First-principles data

According to LDA, AgMgZn (space group Cmcm) (remark: doubtful: the cell and its end members may not have kept one structure) has an enthalpy of mixing ΔH_mix from the P63/mmc end members AgZn2 and AgMg2 of -75.59 meV/atom.

According to LDA, Ag2Mg3Zn (space group P6_3/mmc, hexagonal) (remark: doubtful: the cell and its end members may not have kept one structure) has an enthalpy of mixing ΔH_mix from the P63/mmc end members AgZn2 and AgMg2 of -33.62 meV/atom.